DFT results

r2SCAN ΔSCF predicts that a Zn atom (neighbours O at 1.91, 1.93 and 1.99 Å; H at 1.66 Å; nearest metal Zn at 2.74 Å; 1.66 Å from the defect) at an O vacancy holding one H (charge -1; as H on metal; the missing O was bonded to 2 In and 2 Zn; nearest metals Zn at 1.5 Å, Zn at 2.1 Å, In at 2.5 Å, In at 2.5 Å and In at 2.9 Å) in amorphous In-Ga-Zn oxide (In:Ga:Zn = 2:1:1) (remark: not checked against measurements; a learned potential made the glass; it may ionize in a larger cell; metals trap two of the electrons, and in HSE06 such forms are almost never as stable as charge +1; includes a lasting rearrangement of the glass; without the cell's charged background, about 0.2 eV higher per unit of positive charge) has a zinc 2p core-level binding energy minus its mean value in the film without defects of -0.11 eV. r2SCAN ΔSCF gives a Zn atom (neighbours O at 1.97, 2.03, 2.06 and 2.16 Å; H at 1.71 Å; nearest metal In at 2.99 Å; 1.71 Å from the defect) at interstitial H (charge -1; as H on metal; nearest metals Zn at 1.7 Å, In at 1.8 Å, Zn at 2.9 Å, In at 3.2 Å and Ga at 3.3 Å) in a-InGaZnO4 at a low density of 4.75 g/cm³ (remark: not checked against measurements; a learned potential made the glass; usually not the lowest form at this charge; without the cell's charged background, about 0.2 eV higher per unit of positive charge) a zinc 2p core-level binding energy minus its mean value in the film without defects of -0.23 eV. HSE06 ΔSCF gives a Zn atom (bonded to 4 O at 1.93 to 2.09 Å; 2.1 Å from the defect's centre; 6.8 Å into the amorphous InGaZnO4 from the interface) at an O vacancy (charge +2; 6.4 Å into the amorphous InGaZnO4 from the interface) in a stack of amorphous Al2O3 on an amorphous InGaZnO4 substrate (remark: atoms' shifts narrowly missed their lab check; one small model of the interface; includes a wider rearrangement of the stack; atoms move off their sites; the defect has rebonded away from its first site) an E_B − ⟨E_B⟩ for Zn 2p (average taken inside the amorphous InGaZnO4 without the defect) of 0.45 eV. LAK ΔSCF on r2SCAN geometries gives a Zn atom (neighbours O at 1.91, 1.96, 2.04 and 2.06 Å; nearest metal In at 3.02 Å; 2.45 Å from the defect) at interstitial H (charge +1; as a hydroxyl; nearest metals Zn at 2.4 Å, Zn at 2.5 Å, In at 2.6 Å, In at 2.7 Å and In at 2.9 Å) in amorphous In-Zn oxide (In:Zn = 2:1) (remark: not checked against measurements; a learned potential made the glass; without the cell's charged background, about 0.2 eV higher per unit of positive charge) a zinc 2p core-level binding energy minus its mean value in the film without defects of 0.47 eV. HSE06 ΔSCF on r2SCAN geometries gives a Zn atom (neighbours O at 1.94, 2.06 and 2.08 Å; H at 1.63 Å; nearest metal In at 3.13 Å; 1.63 Å from the defect) at interstitial H (charge -1; as H on metal; nearest metals Zn at 1.6 Å, In at 1.9 Å, In at 2.4 Å, In at 3.1 Å and In at 3.2 Å) in amorphous mixed oxide of indium, gallium and zinc in the atomic proportions 4:2:3 (remark: not checked against measurements; a learned potential made the glass; usually not the lowest form at this charge; includes a lasting rearrangement of the glass; without the cell's charged background, about 0.2 eV higher per unit of positive charge) a zinc 2p core-level binding energy minus its mean value in the film without defects of 0.02 eV. LAK ΔSCF on r2SCAN geometries predicts that a Zn atom (neighbours O at 2.00, 2.01 and 2.08 Å; H at 1.58 Å; nearest metal Zn at 3.08 Å; 1.58 Å from the defect) at interstitial H (charge -1; as H on metal; nearest metals Zn at 1.6 Å, Zn at 1.9 Å, Zn at 2.8 Å, Zn at 3.0 Å and In at 3.1 Å) in amorphous In-Ga-Zn oxide (In:Ga:Zn = 2:1:3) (remark: not checked against measurements; a learned potential made the glass; the structure isn't a minimum in HSE06; usually not the lowest form at this charge; without the cell's charged background, about 0.2 eV higher per unit of positive charge) has a zinc 2p core-level binding energy minus its mean value in the film without defects of 0.66 eV. HSE06 ΔSCF on r2SCAN geometries gives a Zn atom (neighbours O at 1.91, 1.96, 2.03 and 2.07 Å; nearest metal Ga at 2.98 Å) in amorphous In-Ga-Zn oxide (In:Ga:Zn = 2:3:1) (defect-free, quenched sample 1) (remark: not checked against measurements; a learned potential made the glass) a zinc 2p core-level binding energy minus its mean value in the film without defects of 0.42 eV. HSE06 ΔSCF on r2SCAN geometries gives a Zn atom (neighbours O at 1.93, 2.00 and 2.03 Å; H at 1.60 Å; nearest metal Ga at 2.90 Å; 1.6 Å from the defect) at interstitial H (charge -1; as H on metal; nearest metals Zn at 1.6 Å, Zn at 1.9 Å, Ga at 2.2 Å, Ga at 3.0 Å and Ga at 3.1 Å) in gallium zinc oxide (amorphous, 1 Ga per 1 Zn) (remark: not checked against measurements; a learned potential made the glass; usually not the lowest form at this charge; without the cell's charged background, about 0.2 eV higher per unit of positive charge) a zinc 2p core-level binding energy minus its mean value in the film without defects of -0.01 eV. LAK ΔSCF on r2SCAN geometries gives a Zn atom (neighbours O at 1.91, 1.97, 2.11, 2.31 and 2.41 Å; nearest metal Ga at 2.86 Å) in amorphous mixed oxide of indium, gallium and zinc in the atomic proportions 1:4:1 (defect-free, quenched sample 1) (remark: not checked against measurements; a learned potential made the glass) a zinc 2p core-level binding energy minus its mean value in the film without defects of 0.65 eV. LAK ΔSCF on r2SCAN geometries gives a Zn atom (neighbours O at 1.88, 1.95, 1.99 and 2.00 Å; nearest metal Zn at 2.70 Å; 3.9 Å from the defect) at interstitial H (charge +1; as a hydroxyl; nearest metals Zn at 2.5 Å, In at 2.6 Å, Ga at 2.7 Å, In at 2.8 Å and Zn at 2.9 Å) in amorphous mixed oxide of indium, gallium and zinc in the atomic proportions 1:1:4 (remark: not checked against measurements; a learned potential made the glass; without the cell's charged background, about 0.2 eV higher per unit of positive charge) a zinc 2p core-level binding energy minus its mean value in the film without defects of -0.57 eV. HSE06 ΔSCF on r2SCAN geometries gives a defect pair of indium at a substitutional site and zinc at a substitutional site in diamond cubic elemental silicon (charge -1, atom: Zn with 3 Si at 2.32 Å and 1 In at 2.85 Å, part of the defect) (remark: such values missed their lab check, which had only other elements; one k-point can split like atoms by about 0.3 eV) a Zn 2p core-level shift with respect to Zn_Si in the -2 charge state of 1.12 eV. HSE06 ΔSCF on r2SCAN geometries predicts that a Zn atom (neighbours O at 1.92, 1.97 and 2.00 Å; H at 1.67 Å; nearest metal Zn at 2.97 Å; 1.67 Å from the defect) at an O vacancy holding one H (charge +1; as H on metal; the missing O was bonded to 4 Zn; nearest metals Zn at 1.7 Å, Zn at 2.1 Å, Zn at 2.8 Å, Zn at 3.2 Å and Zn at 3.6 Å) in gallium zinc oxide (amorphous, 1 Ga per 5 Zn) (remark: not checked against measurements; a learned potential made the glass; includes a lasting rearrangement of the glass; without the cell's charged background, about 0.2 eV higher per unit of positive charge) has a zinc 2p core-level binding energy minus its mean value in the film without defects of 0.00 eV. r2SCAN ΔSCF gives a defect pair of a sodium substitutional on zinc and an oxygen vacancy defect in zincite (zinc monoxide) (charge +1, atom: Zn with 3 O at 1.88 to 1.89 Å, 2.5 Å from the defect) (remark: such values missed their lab check, which had only other elements) a Zn 2p BE shift vs. pristine crystal of 1.42 eV, a Zn 2p initial-state CLS vs. defect-free bulk of 1.69 eV and a core-hole screening component of the zinc 2p XPS chemical shift vs. the defect-free crystal of -0.27 eV. HSE06 ΔSCF on r2SCAN geometries gives a Zn atom (neighbours O at 1.86, 1.93 and 1.96 Å; nearest metal Zn at 2.85 Å; 3.99 Å from the defect) at interstitial H (charge +1; as a hydroxyl; nearest metals Zn at 2.3 Å, Zn at 2.4 Å, Zn at 2.4 Å, Zn at 2.5 Å and Zn at 2.9 Å) in indium zinc oxide (amorphous, 1 In per 5 Zn) (remark: not checked against measurements; a learned potential made the glass; includes a lasting rearrangement of the glass; without the cell's charged background, about 0.2 eV higher per unit of positive charge) a zinc 2p core-level binding energy minus its mean value in the film without defects of 0.58 eV. HSE06 ΔSCF on r2SCAN geometries predicts that a Zn atom (neighbours O at 1.82, 1.89 and 1.97 Å; nearest metal Ga at 2.81 Å; 2.3 Å from the defect) at an O vacancy (charge +2; the missing O was bonded to 4 Zn; nearest metals Zn at 2.2 Å, Zn at 2.3 Å, Zn at 2.5 Å, Zn at 2.6 Å and Zn at 2.7 Å) in amorphous mixed oxide of indium, gallium and zinc in the atomic proportions 1:3:6 (remark: not checked against measurements; a learned potential made the glass; without the cell's charged background, about 0.2 eV higher per unit of positive charge) has a zinc 2p core-level binding energy minus its mean value in the film without defects of 1.23 eV. LAK ΔSCF on r2SCAN geometries predicts that a Zn atom (neighbours O at 1.89, 1.91, 1.96 and 2.13 Å; nearest metal Zn at 2.74 Å; 2.26 Å from the defect) at interstitial H (charge +1; as a hydroxyl; nearest metals Zn at 2.2 Å, Zn at 2.3 Å, Zn at 2.4 Å, In at 2.8 Å and In at 2.9 Å) in amorphous In-Ga-Zn oxide (In:Ga:Zn = 5:1:6) (remark: not checked against measurements; a learned potential made the glass; without the cell's charged background, about 0.2 eV higher per unit of positive charge) has a zinc 2p core-level binding energy minus its mean value in the film without defects of 0.15 eV. r2SCAN ΔSCF predicts that a Zn atom (neighbours O at 1.91, 1.93 and 2.03 Å; H at 1.60 Å; nearest metal Zn at 2.61 Å; 1.6 Å from the defect) at interstitial H (charge -1; as H on metal; nearest metals Zn at 1.6 Å, Zn at 1.6 Å, Zn at 2.6 Å, Zn at 2.8 Å and Zn at 3.5 Å) in amorphous Ga-Zn oxide (Ga:Zn = 1:2) (remark: not checked against measurements; a learned potential made the glass; usually not the lowest form at this charge; includes a lasting rearrangement of the glass; without the cell's charged background, about 0.2 eV higher per unit of positive charge) has a zinc 2p core-level binding energy minus its mean value in the film without defects of -0.02 eV. LAK ΔSCF on r2SCAN geometries gives a Zn atom (neighbours O at 1.92, 1.93, 2.01 and 2.07 Å; nearest metal Ga at 3.07 Å; 2.28 Å from the defect) at interstitial H (charge +1; as a hydroxyl; nearest metals Zn at 2.3 Å, Ga at 2.4 Å, Zn at 2.7 Å, In at 2.8 Å and Ga at 2.9 Å) in amorphous mixed oxide of indium, gallium and zinc in the atomic proportions 3:1:2 (remark: not checked against measurements; a learned potential made the glass; without the cell's charged background, about 0.2 eV higher per unit of positive charge) a zinc 2p core-level binding energy minus its mean value in the film without defects of 0.53 eV. LAK ΔSCF on r2SCAN geometries gives a Zn atom (neighbours O at 1.93, 1.98 and 2.00 Å; H at 1.69 Å; nearest metal Zn at 2.79 Å; 1.69 Å from the defect) at an O vacancy holding two H (charge +2; as one H on metal and a hydroxyl; the missing O was bonded to 1 In and 3 Zn; nearest metals Zn at 1.9 Å, Zn at 1.9 Å, In at 2.4 Å, Zn at 2.5 Å and Zn at 3.0 Å) in indium zinc oxide (amorphous, 1 In per 3 Zn) (remark: not checked against measurements; a learned potential made the glass; without the cell's charged background, about 0.2 eV higher per unit of positive charge) a zinc 2p core-level binding energy minus its mean value in the film without defects of 0.91 eV. HSE06 ΔSCF on r2SCAN geometries predicts that a random atom in amorphous Ga-Zn oxide (Ga:Zn = 2:1) (defect-free) (remark: not checked against measurements; a learned potential made the glass) has a shift in Zn 2p core-electron binding energy (ΔCEBE) from the Zn average of the film without defects, maximum of 4 sites of 0.12 eV and a 1σ width of the Zn 2p core-level shift (CLS) distribution for 4 sites of 0.12 eV. HSE06 ΔSCF on r2SCAN geometries gives a Zn atom (neighbours O at 1.82, 1.84 and 1.99 Å; nearest metal Ga at 2.78 Å; 2.66 Å from the defect) at an O vacancy (charge +2; the missing O was bonded to 1 Ga and 2 Zn; nearest metals Zn at 2.4 Å, Ga at 2.5 Å, Zn at 2.7 Å, Zn at 3.0 Å and Zn at 3.4 Å) in amorphous In-Ga-Zn oxide (In:Ga:Zn = 5:1:3) (remark: not checked against measurements; a learned potential made the glass; includes a lasting rearrangement of the glass; without the cell's charged background, about 0.2 eV higher per unit of positive charge) a zinc 2p core-level binding energy minus its mean value in the film without defects of 0.83 eV. HSE06 ΔSCF on r2SCAN geometries predicts that a Zn atom (neighbours O at 1.97, 1.97, 1.98 and 2.16 Å; nearest metal Ga at 2.69 Å; 2.2 Å from the defect) at an O vacancy (charge +2; the missing O was bonded to 1 Ga and 3 Zn; nearest metals Ga at 1.8 Å, Zn at 2.0 Å, Zn at 2.2 Å, Zn at 2.7 Å and In at 3.6 Å) in amorphous In-Ga-Zn oxide (In:Ga:Zn = 2:1:2) (remark: not checked against measurements; a learned potential made the glass; without the cell's charged background, about 0.2 eV higher per unit of positive charge) has a zinc 2p core-level binding energy minus its mean value in the film without defects of 0.52 eV. r2SCAN ΔSCF gives a Zn atom (neighbours O at 1.82, 1.89 and 1.95 Å; nearest metal Zn at 2.68 Å; 3.0 Å from the defect) at an O vacancy (charge +2; the missing O was bonded to 2 In and 2 Zn; nearest metals Zn at 2.0 Å, In at 2.4 Å, In at 2.4 Å, Zn at 3.0 Å and Ga at 3.4 Å) in amorphous mixed oxide of indium, gallium and zinc in the atomic proportions 1:1:2 (remark: not checked against measurements; a learned potential made the glass; includes a lasting rearrangement of the glass; without the cell's charged background, about 0.2 eV higher per unit of positive charge) a zinc 2p core-level binding energy minus its mean value in the film without defects of 0.63 eV. r2SCAN ΔSCF on HSE06 geometries gives a Zn atom (bonded to 3 O at 1.93 to 2.00 Å; 0.2 Å into the amorphous InGaZn4O7 from the interface) in a stack of amorphous Al2O3 on amorphous InGaZn4O7 (remark: atoms' shifts narrowly missed their lab check; one small model of the interface) a zinc 2p binding energy minus its average over the interior of the amorphous InGaZn4O7 layer of 1.22 eV. PBEsol ΔSCF on HSE06 geometries predicts that a Zn atom (bonded to 5 O at 1.90 to 2.12 Å; 3.6 Å into the amorphous InGa3Zn2O8 from the interface) in a stack of amorphous Al2O3 on amorphous InGa3Zn2O8 (remark: atoms' shifts narrowly missed their lab check; one small model of the interface) has a zinc 2p binding energy minus its average over the interior of the amorphous InGa3Zn2O8 layer of 0.06 eV, an initial-state Zn 2p CLS (vs. a-InGa3Zn2O8 interior average) of 0.05 eV and a final-state contribution to the Zn 2p core-level shift relative to the mean line inside the amorphous InGa3Zn2O8 of 0.01 eV. r2SCAN ΔSCF predicts that a Zn atom (neighbours O at 1.91, 1.96, 2.02 and 2.08 Å; nearest metal In at 3.06 Å; 2.66 Å from the defect) at interstitial H (charge +1; as a hydroxyl; nearest metals In at 2.5 Å, In at 2.7 Å, Zn at 2.7 Å, In at 2.9 Å and In at 3.1 Å) in amorphous mixed oxide of indium, gallium and zinc in the atomic proportions 10:1:1 (remark: not checked against measurements; a learned potential made the glass; without the cell's charged background, about 0.2 eV higher per unit of positive charge) has a zinc 2p core-level binding energy minus its mean value in the film without defects of 0.50 eV. HSE06 ΔSCF on r2SCAN geometries gives a Zn atom (neighbours O at 1.93, 1.96, 1.99 and 2.08 Å; nearest metal Ga at 2.87 Å; 2.43 Å from the defect) at interstitial H (charge +1; as a hydroxyl; nearest metals Zn at 2.4 Å, In at 2.6 Å, In at 2.7 Å, Zn at 2.8 Å and Ga at 2.9 Å) in amorphous mixed oxide of indium, gallium and zinc in the atomic proportions 2:2:1 (remark: not checked against measurements; a learned potential made the glass; without the cell's charged background, about 0.2 eV higher per unit of positive charge) a zinc 2p core-level binding energy minus its mean value in the film without defects of 0.22 eV. HSE06 ΔSCF gives a Zn atom (bonded to 4 O at 1.92 to 1.98 Å; 6.3 Å into the amorphous InGaZnO4 from the interface) in a stack of amorphous HfO2 on an amorphous InGaZnO4 substrate (remark: atoms' shifts narrowly missed their lab check; one small model of the interface) a zinc 2p binding energy minus its average over the interior of the amorphous InGaZnO4 layer of -0.24 eV. LAK ΔSCF on r2SCAN geometries predicts that a Zn atom (neighbours O at 1.96, 2.04, 2.08 and 2.09 Å; H at 1.73 Å; nearest metal Zn at 2.60 Å; 1.73 Å from the defect) at interstitial H (charge -1; as H on metal; nearest metals Zn at 1.7 Å, Zn at 1.7 Å, Zn at 1.8 Å, Zn at 2.8 Å and In at 3.2 Å) in indium zinc oxide (amorphous, 1 In per 2 Zn) (remark: not checked against measurements; a learned potential made the glass; it may ionize in a larger cell; usually not the lowest form at this charge; without the cell's charged background, about 0.2 eV higher per unit of positive charge) has a zinc 2p core-level binding energy minus its mean value in the film without defects of -0.43 eV. HSE06 ΔSCF on r2SCAN geometries predicts that a Zn atom (neighbours O at 1.96, 2.03, 2.03 and 2.04 Å; nearest metal Zn at 3.12 Å) in amorphous mixed oxide of indium, gallium and zinc in the atomic proportions 3:1:1 (defect-free, quenched sample 4) (remark: not checked against measurements; a learned potential made the glass) has a zinc 2p core-level binding energy minus its mean value in the film without defects of 0.11 eV. LAK ΔSCF on r2SCAN geometries gives the nearest metal to an H on metal at an O vacancy holding one H (charge -1; with two electrons trapped on metals) in amorphous mixed oxide of indium, gallium and zinc in the atomic proportions 1:3:2 (remark: not checked against measurements; a learned potential made the glass; without the cell's charged background, about 0.2 eV higher per unit of positive charge; some sites may ionize in a larger cell; some sites aren't minima in HSE06; some sites include a lasting rearrangement of the glass; most sites are probably less stable than at charge +1) a Zn 2p binding energy minus its mean value in the defect-free film (averaged over 6 Zn sites) of -0.07 eV, a Zn 2p binding energy minus its mean value in the defect-free film (minimum over 6 Zn sites) of -0.45 eV and a Zn 2p core-level shift (CLS) from the mean Zn 2p BE of the defect-free film, maximum across the 6 sites that are Zn of 0.16 eV. r2SCAN ΔSCF on HSE06 geometries predicts that a Zn atom (bonded to 4 O at 1.91 to 2.05 Å; 2.4 Å into the amorphous In3GaZn2O8 from the interface) in a stack of amorphous HfO2 on an amorphous In3GaZn2O8 substrate (remark: atoms' shifts narrowly missed their lab check; one small model of the interface) has a zinc 2p binding energy minus its average over the interior of the amorphous In3GaZn2O8 layer of -0.36 eV.